Calculations on Ni substituting for Pd (site 1 of 2) in La8PtPd5 (I-4) (1 in 10) with HSE yield a substitution energy E_sub of 1.36 eV.
Calculations on Br substituting for F in ScF3 (Pm-3m) (1 in 24) with vdW-DF2 yield a substitution energy E_sub of 3.35 eV.
Calculations on a neutral vacancy on the S sublattice in SnSTe (#109) (24-atom cell, from the pure elements) with GGA-PBEsol (remark: doubtful: the cells may differ in a second way, such as a distortion that only some of them made, so their differences needn't come from the stated change) yield a defect formation enthalpy ΔHf of 0.81 eV.
With PBEsol+DMFT, we obtain for a neutral Ca-on-Co antisite in CaLaCo4 (F-43m) (24-atom cell) a maximum long-time d-shell magnetic moment in the paramagnetic phase of 0.617 μB and a max. instantaneous d moment of 1.524 μB.
With HSE, we obtain for the (010) face of CuCdGaS₃ (#8) (3.8 Å film) a calculated E_gap of 2.79 eV.
Calculations on the (010) face of HgZn₄Te₅ (#44) (10.9 Å film) with HSE yield a calculated minimum direct band gap of 1.910 eV.
Calculations on a neutral Sr-on-Cs antisite in Cs2SrMgBi2 (P-4m2) (24-atom cell) with AM05 (remark: doubtful) yield a calculated largest gap near EF of 0.349 eV.
With GGA-PBEsol, we obtain for a neutral Te vacancy (site 1 of 2) in Y6Si2PTe3 (C2/m) (36-atom cell, from the pure elements) a defect formation enthalpy ΔHf of 3.82 eV.